Within PET-OMat-S (machine-learned potential), InAl5 [No. 47] (remark: doubtful: it relaxed to a cell whose proportions differ from the given one's by over 8%) is found to have a lowest optical phonon frequency at Γ (imaginary shown as negative) of 39.83 cm-1.